According to PBEsol, Si: silicon with 1 Pt and 3 H added, in charge state +1, structure 2ec62a has a relative energy (starting structure = 0) of -0.12 eV.
At the HSE06, with the vacuum from r2SCAN+rVV10 level, a (11-20) slab of GeClF$_3$ (R3m) (against: InP) shows an E$_{vac}$ − E$_{VBM}$ (HSE06) of 9.68 eV and a HSE06 electron affinity of 3.36 eV.